monoclinic HfO₂, Coᵢ, charge +3, spin 1, about Ci symmetry, nucleus: Co with 4 O at 1.82 to 1.84 Å and 2 Hf at 2.59 Å, part of the defect and with the most spin; hybrid DFT (HSE06) (remark: transition-metal guests' couplings missed their lab check; the orbital term is left out, and may be large); ⁵⁹Co principal hyperfine coupling constant (smallest in magnitude): 16.3 MHz; intermediate-magnitude principal value of the ⁵⁹Co hyperfine tensor: 89.7 MHz; ⁵⁹Co principal hyperfine coupling constant of largest magnitude: 135 MHz; core-polarization contribution to the isotropic hyperfine coupling of ⁵⁹Co: -238 MHz